First-principles data

We ran r2SCAN+U shifted to the HSE06 gap on orthorhombic CoNa5O4 [Pbca, #61] and found that its refractive index at 589 nm (along a) is 1.76, its refractive index at 589 nm (along b) is 1.76 and its refractive index at 589 nm (along c) is 1.77.

We ran r2SCAN on tetragonal CuEuGa3 [I4mm, #107] and found that its electrons per atom (filled shells, Eu 5d) is 1.8, its band centre from the Fermi level (filled shells, Eu 5d) is -2.91 eV, its electrons per atom (filled shells, Eu 4f) is 6.8, its band centre from the Fermi level (filled shells, Eu 4f) is -0.38 eV, its electrons per atom (filled shells, Cu 3d) is 9.7 and its band centre from the Fermi level (filled shells, Cu 3d) is -3.44 eV.

When orthorhombic CuEuLuTe3 [Cmcm, #63] is calculated with r2SCAN+rVV10, the hole mass (along a) is 7.3 m_e, the hole mass (along c) is 33 m_e and the hole mass (along b) is 33 m_e.

We ran r2SCAN on orthorhombic DyGaPd [Pnma, #62] and found that its elastic constant (C11) is 132 GPa, its elastic constant (C12) is 68.0 GPa, its elastic constant (C13) is 83.9 GPa, its elastic constant (C22) is 175 GPa, its elastic constant (C23) is 97.0 GPa and its elastic constant (C33) is 156 GPa.

When orthorhombic AgCa2Si3 [Fddd, #70] is calculated with r2SCAN, the interband ε2 (0.5 eV) is 20, the interband ε2 (0.75 eV) is 17, the interband ε2 (1 eV) is 14, the interband ε2 (1.25 eV) is 12, the interband ε2 (1.5 eV) is 8.8 and the interband ε2 (2 eV) is 12.

We ran r2SCAN+rVV10 on HgIn2Se3S [P1] and found that its electron mass (at 20° from a) is 0.12 m_e, its electron mass (at 13° from [011]) is 0.13 m_e and its electron mass (at 16° from [11−1]) is 0.18 m_e.

When tetragonal Cu2HfIn2Pd2Zr [P-4m2, #115] is calculated with r2SCAN, the nearest neighbours (Cu–In) is 2.79 Å, the nearest neighbours (Hf–Cu) is 2.79 Å, the nearest neighbours (Hf–Pd) is 2.79 Å, the nearest neighbours (Pd–In) is 2.79 Å and the nearest neighbours (Zr–Pd) is 2.82 Å.

When Zr2MoIr [Fm-3m] is calculated with r2SCAN, the states at Fermi level with spin-orbit coupling is 0.81 per eV per atom.

When monoclinic MgMnO6Y2 [C2/m, #12] is calculated with r2SCAN+U, the formation energy is -3.18 eV per atom.

We ran r2SCAN on NbPt5Cu [P4/mmm] and found that its mean Bader basin volume (Nb) is 11.3 Å³, its mean Bader basin volume (Pt) is 17.7 Å³ and its mean Bader basin volume (Cu) is 10.2 Å³.

When monoclinic AgO2Pt [P2/m, #10] is calculated with r2SCAN, the elastic constant (C11) is 175 GPa, the elastic constant (C12) is 84.7 GPa, the elastic constant (C13) is 119 GPa, the elastic constant (C22) is 260 GPa, the elastic constant (C23) is 108 GPa and the elastic constant (C33) is 235 GPa.

When Ba2Sn2Bi [Cmmm] is calculated with r2SCAN+rVV10, the plasma frequency is 3.03 eV, the rms Fermi velocity is 6.33 ×10⁵ m/s, the resistivity times mean free path is 37.3 ×10⁻¹⁶ Ω m², the lowest plasma frequency is 2.46 eV, the highest plasma frequency is 3.32 eV and the resistivity times mean free path along best axis is 30.9 ×10⁻¹⁶ Ω m².

We ran r2SCAN on CaAgRuF6 [P42nm] and found that its density is 4.44 g/cm³.

When rhombohedral Al3Pd4Si [R3, #146] is calculated with r2SCAN, the mean Bader charge (Pd) is -1.49 e, the mean Bader charge (Al) is 1.86 e and the mean Bader charge (Si) is 0.39 e.

We ran r2SCAN+rVV10 on rhombohedral BaO6Se2Tl2 [R-3m, #166] and found that its electron mass (in the ab plane) is 0.75 m_e and its electron mass (along c) is 1.5 m_e.

We ran r2SCAN on monoclinic CaNiSn [C2/m, #12] and found that its unscreened plasma energy of free electrons is 3.63 eV, its least unscreened plasma energy over polarisations is 2.77 eV, its lowest plasmon is 12.40 eV, its plasmonic quality −ε1/ε2 at 633 nm is 0.17, its sunlight absorbed by an opaque piece is 46 % and its daylight through a 10 nm film is 37 %.

We ran r2SCAN on monoclinic La3RuSn [Pm, #6] and found that its states at the Fermi level per eV per atom of its element (La 5d) is 0.70, its states at the Fermi level per eV per atom of its element (La 4f) is 0.075, its states at the Fermi level per eV per atom of its element (Ru 4d) is 0.25, its states at the Fermi level per eV per atom of its element (Sn 5s) is 0.013 and its states at the Fermi level per eV per atom of its element (Sn 5p) is 0.20.

When monoclinic C4ScTaZr2 [P2/m, #10] is calculated with r2SCAN, the states at the Fermi level per eV per atom of its element (Sc 3d) is 0.070, the states at the Fermi level per eV per atom of its element (Zr 4d) is 0.091, the states at the Fermi level per eV per atom of its element (Ta 5d) is 0.11 and the states at the Fermi level per eV per atom of its element (C 2p) is 0.17.

We ran r2SCAN+U+rVV10 on monoclinic Cl8Cs3Ni2 [C2, #5] and found that its mean Bader basin volume (Cs) is 37.0 Å³, its mean Bader basin volume (Ni) is 12.1 Å³ and its mean Bader basin volume (Cl) is 33.3 Å³.

When monoclinic MgSn4 [P2_1/c, #14] is calculated with r2SCAN, the width of hyperbolic range is 0.00 eV and the mean interband ε2 from 800 to 2500 nm is 57.

When monoclinic CsTeTl [C2/m, #12] is calculated with r2SCAN + SOC, the valence spin splitting is 0.00 meV, the valence spin splitting coefficient α is 0.00 eV Å, the conduction spin splitting is 0.00 meV and the conduction spin splitting coefficient α is 0.00 eV Å.

When trigonal TaTiW [P3m1, #156] is calculated with r2SCAN, the shear modulus is 75.7 GPa, the Young's modulus is 202 GPa, the Poisson ratio is 0.33, the density is 13.6 g/cm³, the hydrostatic bulk modulus is 201 GPa and the universal anisotropy index is 0.15.

We ran r2SCAN+U on tetragonal FeMg14O16Zn [P4/mmm, #123] and found that its mean electron effective mass is 0.44 electron masses.

When triclinic AgF6Mn [P-1, #2] is calculated with r2SCAN+U, the site moments (Ag) is -0.60 μB and the site moments (Mn) is 2.46 μB.